Calculated properties

We ran HSE06 on F20GeMgZn8 in Cm and found that its cell volume per atom is 12.1 Å3/atom.
We ran r²SCAN on Ni2CuGe3 in Cmmm and found that its cell volume per atom is 14.4 Å3/atom.
When Ca4O9Ta2 in P-3c1 is calculated with r²SCAN, the cell volume per atom is 13.4 Å3/atom.
When Cs3Cu2NaSTe2 in Cmcm is calculated with r2SCANh, the cell volume per atom is 42.9 Å3/atom.
When Li2MgSe4Si2Te2 in P1 is calculated with r²SCAN, the cell volume per atom is 26.6 Å3/atom.
When Zn4GeSiO8 in F-43m is calculated with r²SCAN, the cell volume per atom is 10.0 Å3/atom.
When Co2NbZn in Fm-3m is calculated with r²SCAN, the cell volume per atom is 13.0 Å3/atom.
We ran r²SCAN on hexagonal Laves phase HoMg2 and found that its cell volume per atom is 25.5 Å3/atom.
We ran r2SCAN+rVV10 on Na3SrBiO5 in C2/m and found that its cell volume per atom is 13.6 Å3/atom.
We ran r²SCAN on N7O14Ti15 in P-3 and found that its cell volume per atom is 10.6 Å3/atom.
When O8RbScW2 in P2/c is calculated with r2SCAN+rVV10, the cell volume per atom is 13.6 Å3/atom.
We ran r2SCAN+U on CrMn7O40Si16 in P1 and found that its cell volume per atom is 9.7 Å3/atom.